FeVO4 (C2/m) by r²SCAN+U => hole effective mass along [010] 1.4 m_e, mh at 2° to [100] 3.8 m_e, hole effective mass at 2 degrees from the direction perpendicular to the ab plane 30 m_e